First-principles data

r2SCAN+rVV10 predicts that the reaction GeH4(g) → GeH3* + H* (dissociative adsorption; GeH3 goes to the C atom and H to the Si atom) at an atom of a step's edge and a top atom bonded to it (bare C and bare Si) on H-covered 4H-SiC(0001) with bilayer steps, apart from the reacting sites (2.62 nm² slab cell) has an interatomic distance of the newly created Ge-C bond in the reaction product of 2.02 Å and an interatomic distance of the newly created H-Si bond in the reaction product of 1.49 Å.